DFT results

| compound | space group | system | functional | remark | density of states N(E) averaged over approximately E$_F$ ± 0.2 eV [states/eV per atom] |
|---|---|---|---|---|---|
| ScGe3 | Cmcm | (001) surface, 5.7 Å film | PBEsol | doubtful | 0.620 |